hydroxylated α-Al2O3(0001), with 15.3 bridging OH per nm², O atom (in a molecule with no bond to the surface; bonded to H and C; accepting an H bond from O, donating an H bond to O) of intact adsorbed acetylacetone (enol), coverage 0.73 per nm² | r2SCAN on r2SCAN+rVV10 geometries | ground-state partial charge on O from Bader analysis -1.23 e | atoms-in-molecules (AIM) charge on O with the core vacancy present and its charge counted -0.73 e | core-hole-induced increase in the adsorbate's Bader electron count (overestimates CT) 0.09
amorphous Al2O3 between W(110) electrodes with 6.2 more O per nm², O atom (bonded to 2 Al at 1.79 to 1.93 Å and 2 W at 2.25 to 2.27 Å; 1.9 Å into the amorphous Al2O3 from the electrode's outer plane) in a stack | r²SCAN (remark: one small model of the interface; the stack has a lower, rebuilt form) | Bader partial charge q of oxygen (ground state) -1.55 e | number of screening electrons drawn onto the core-hole atom in states within roughly 1 eV of the Fermi energy -0.01
bare TiN(100), O atom (bonded to C, and to Ti of the surface; O-C 1.23 Å, O-surface Ti 2.13 Å) of intact adsorbed tricarbonyl(1,3-cyclohexadiene)ruthenium, coverage 0.86 per nm² | r2SCAN on r2SCAN+rVV10 geometries | ground-state partial charge on O from Bader analysis -1.24 e | atoms-in-molecules (AIM) charge on O with the core vacancy present and its charge counted -0.79 e | core-hole-induced increase in the adsorbate's Bader electron count (overestimates CT) 0.80
alpha-quartz SiO$_2$ (space group P3$_2$21), Zn replacing Si, charge -2, atom: O with 1 Si at 1.56 Å and 1 Zn at 1.92 Å, 1.9 Å from the defect | r²SCAN | ground-state q$_{Bader}$(O) -1.52 e | O Bader charge variation ΔQ with respect to the perfect lattice 0.11 e